Calculations on cubic BrF3Na4 [Pm-3m, #221] with DFT-PBEsol yield a cell volume per atom of 17 Å³/atom. Calculations on Al2Te5 [Cmc21] with PET-OMAD-S+D3(BJ) (machine-learned potential) yield a frequency of the lowest Γ-point optical mode (negative values denote imaginary frequencies) of 26.63 cm^-1. With DFT-HSE06, we obtain for cubic BaIrNiO6Sr [F-43m, #216] a theoretical density of 7.565 g/cm3, an average nearest-neighbor distance ⟨dNN⟩ of 2.109 Å, an a-axis lattice constant of 7.948 Å, an average distance from Ba to its 12 nearest neighbors of 2.811 Å and an average distance from Sr to its 12 nearest neighbors of 2.811 Å. With PBEsol+D3(BJ), we obtain for CaZn2P2 [P-3m1] a calculated E_gap of 0.7 eV. With HLE17, we obtain for tetragonal Cu2NaPSe4 [I-42m, #121] an electron band mass of 0.30 m_0. Calculations on Cd2ZnS3 [P63mc] with DFT-PBEsol yield a calculated minimum direct band gap of 1.212 eV. With DFT-r2SCAN, we obtain for rhombohedral potassium magnesium cadmium arsenide KMg2Cd2As3 [R-3m, #166] a ΔHf of -0.6 eV per atom. Calculations on hexagonal gallium arsenide [P6_3/mmc, #194] with GFN1-xTB (tight binding) yield an E − EZB of 255.2 meV per atom.